DFT results

compound	symmetry	case	method	remark	A(¹¹B) principal value (smallest in magnitude) [MHz]	intermediate-magnitude principal value of the ¹¹B hyperfine tensor [MHz]	largest-magnitude principal value of A(¹¹B) [MHz]	core contribution to A_iso(¹¹B) [MHz]
h-BN	P6_3/mmc, no. 194	complex formed by a N monovacancy and substitutional Be on the B site, at the measured lattice, charge +1, spin 1/2, about Cs symmetry, nucleus: B with 3 N at 1.42 to 1.45 Å, 2.53 Å from the atom with the most spin	HSE06	this charge is never the stable one; in a test radical the isotropic part was over 25% off the all-electron value	23.4	23.9	28.4	0.48